Simulation summary

Q: What does GGA-PBEsol give for Ag2 Bi2 S3 Se1 (C2) (at the lattice parameters of Ag₂Tl₂S₃Se)?
A: The calculated energy band gap is 0.23 eV.

Task: estimate the evGW0@r2SCAN result for Zn4As2IBr (I-4) (-0.8% biaxial strain in the (100) plane).
Answer: calculated energy band gap 2.49 eV

Q: What does HSE12s give for Ag2 Al2 Cu2 Hf1 Zr1 (P4̄m2) (at the lattice parameters of HfZrPd₂Cu₂Al₂)?
A: The calculated energy band gap is 0.00 eV.

Task: estimate the HSE12 result for Ba6Sr2MgCa3 (Imm2) (+1.5% uniaxial strain along [100], other dimensions held).
Answer: calculated energy band gap 0.00 eV

Task: estimate the HSE result for the hafnium vanadium nitride Hf₃VN₄ (Pmmm) (at the lattice parameters of Hf₃TiN₄).
Answer: calculated energy band gap 0.00 eV

Task: estimate the LDA result for Cu2 S3 Te1 V1 (Cm) (ε_biax = +1.5% in the (001) plane).
Answer: calculated energy band gap 0.00 eV

Q: What does r²SCAN give for the La-Lu-Zn compound LaLu₂Zn (P4mm)?
A: The calculated energy band gap is 0.00 eV.

Task: estimate the HSE result for the titanium arsenide Ti₆As (P3̄1m).
Answer: calculated energy band gap 0.00 eV